Computed values

| Formula | Space group | Functional | V/N [Å^3/atom] |
|---|---|---|---|
| chromium molybdenum boride (Cr$_{3}$MoB$_{4}$) | Cm | r²SCAN | 9 |